Task: estimate the B2GP-PLYP-D3(BJ)//ωB97X-D3(BJ) result for the electron-induced dipolar dissociation of gaseous LaH2(OH) into H⁻ and LaH(OH)⁺ (remark: not checked against measurements).
Answer: thermochemical onset at 0 K 7.51 eV

Q: What does ωB97M-V//ωB97X-D3(BJ) give for the gas-phase ion-pair formation e⁻ + GaMe(OH2) → Ga(OH2)⁺ + CH3⁻ + e⁻ (remark: not checked against measurements)?
A: The thermochemical onset at 0 K is 7.70 eV.

Task: estimate the ωB97M-V//ωB97X-D3(BJ) result for the reaction CH2ClI(g) + e⁻ → CH2Cl(g) + I⁻(g) (remark: not checked against measurements).
Answer: thermochemical onset at 0 K -0.90 eV

Task: estimate the PBE0-D3(BJ)//ωB97X-D3(BJ) result for the gas-phase dissociative ionization e⁻ + SiOF → SiO⁺ + F + 2 e⁻ (remark: not checked against measurements).
Answer: thermochemical onset at 0 K 15.07 eV

Task: estimate the r2SCAN-D4//ωB97X-D3(BJ) result for the gas-phase ion-pair formation e⁻ + SiCl3(NEt2) → SiCl2(NEt2)⁺ + Cl⁻ + e⁻ (remark: not checked against measurements).
Answer: thermochemical onset at 0 K 7.63 eV

Task: estimate the ωB97M-V//ωB97X-D3(BJ) result for the MoF2(NH2)⁺ + F + 2e⁻ channel in electron ionization of gaseous MoF3(NH2) (remark: not checked against measurements).
Answer: thermochemical onset at 0 K 12.99 eV

Task: estimate the r2SCAN-D4//ωB97X-D3(BJ) result for the gas-phase dissociative ionization e⁻ + WHCl2 → WCl2⁺ + H + 2 e⁻ (remark: not checked against measurements).
Answer: thermochemical onset at 0 K 10.87 eV

Task: estimate the CCSD(T)//ωB97X-D3(BJ) result for the electron-induced loss of a singly charged hydrogen cation from gas-phase CH3I leaving neutral CH2I and 2 free electrons.
Answer: thermochemical onset at 0 K 17.87 eV

Q: What does PBE0-D3(BJ)//ωB97X-D3(BJ) give for the gas-phase dissociative ionization e⁻ + HfCl4(PH3) → HfCl3(PH3) + Cl⁺ + 2 e⁻ (remark: not checked against measurements)?
A: The thermochemical onset at 0 K is 17.99 eV.

Task: estimate the CCSD(T)//ωB97X-D3(BJ) result for the gas-phase dissociative electron attachment e⁻ + isoprene → CH3C(CH2)CCH2⁻ + H (parent molecule: 2-methyl-1,3-butadiene) (remark: not checked against measurements).
Answer: thermochemical onset at 0 K 3.53 eV

Q: What does PBE0-D3(BJ)//ωB97X-D3(BJ) give for the gas-phase ion-pair formation e⁻ + MoCpBr → MoBr⁺ + Cp⁻ + e⁻ (remark: not checked against measurements)?
A: The thermochemical onset at 0 K is 10.03 eV.

Q: What does PBE0-D3(BJ)//ωB97X-D3(BJ) give for the electron-induced loss of a singly charged bromine cation from gas-phase SiH2ClBr leaving neutral SiH2Cl and 2 free electrons (remark: not checked against measurements)?
A: The thermochemical onset at 0 K is 15.66 eV.

Q: What does ωB97M-V//ωB97X-D3(BJ) give for the gas-phase dissociative electron attachment e⁻ + Ru(allyl)I(CO)2 → RuI(CO)2⁻ + allyl (remark: not checked against measurements)?
A: The thermochemical onset at 0 K is -0.14 eV.

Task: estimate the ωB97M-V//ωB97X-D3(BJ) result for the ZrH3⁺ + H + 2e⁻ channel in electron ionization of gaseous ZrH4 (remark: not checked against measurements).
Answer: thermochemical onset at 0 K 10.48 eV

Q: What does ωB97M-V//ωB97X-D3(BJ) give for the gas-phase dissociative electron attachment e⁻ + ZnCl(OtBu) → ZnCl⁻ + OtBu (remark: not checked against measurements)?
A: The thermochemical onset at 0 K is 1.46 eV.

Q: What does ωB97M-V//ωB97X-D3(BJ) give for the gas-phase dissociative ionization e⁻ + Si(allyl)(OMe)3 → Si(OMe)3⁺ + allyl + 2 e⁻ (remark: not checked against measurements)?
A: The thermochemical onset at 0 K is 9.48 eV.

Q: What does CCSD(T)//ωB97X-D3(BJ) give for the electron-induced loss of a singly charged hydrogen cation from gas-phase TaH2Cl2 leaving neutral TaHCl2 and 2 free electrons (remark: not checked against measurements)?
A: The thermochemical onset at 0 K is 16.57 eV.

Task: estimate the B2GP-PLYP-D3(BJ)//ωB97X-D3(BJ) result for the reaction OsBr4(g) + e⁻ → OsBr3(g) + Br⁻(g) (remark: not checked against measurements; a ground state's spin is unsure).
Answer: thermochemical onset at 0 K -0.42 eV

Q: What does CCSD(T)//ωB97X-D3(BJ) give for the CI3⁺ + F + 2e⁻ channel in electron ionization of gaseous CFI3?
A: The thermochemical onset at 0 K is 11.62 eV.

Task: estimate the ωB97M-V//ωB97X-D3(BJ) result for the gas-phase dissociative electron attachment e⁻ + AlH2(nPr) → AlH(nPr) + H⁻ (remark: not checked against measurements).
Answer: thermochemical onset at 0 K 2.89 eV

Task: estimate the B2GP-PLYP-D3(BJ)//ωB97X-D3(BJ) result for loss of a neutral Ir atom on electron ionization of gaseous Ir(PH3) to leave PH3⁺ and 2 free electrons (remark: not checked against measurements; includes a large, rough spin-orbit shift).
Answer: thermochemical onset at 0 K 12.01 eV

Q: What does B2GP-PLYP-D3(BJ)//ωB97X-D3(BJ) give for the gas-phase dissociative ionization e⁻ + Mg(vinyl)2 → Mg(vinyl)⁺ + C2H3 + 2 e⁻ (remark: not checked against measurements)?
A: The thermochemical onset at 0 K is 9.73 eV.

Task: estimate the r2SCAN-D4//ωB97X-D3(BJ) result for the gas-phase dissociative ionization e⁻ + InH2(NHMe) → InH2 + NHMe⁺ (rearranged) + 2 e⁻ (remark: not checked against measurements).
Answer: thermochemical onset at 0 K 8.92 eV

Q: What does B2GP-PLYP-D3(BJ)//ωB97X-D3(BJ) give for the gas-phase dissociative ionization e⁻ + CH2FCH2F → CH2FCHF⁺ + H + 2 e⁻ (parent molecule: 1,2-difluoroethane) (remark: this method's mean absolute error is over its lab check's limit)?
A: The thermochemical onset at 0 K is 12.63 eV.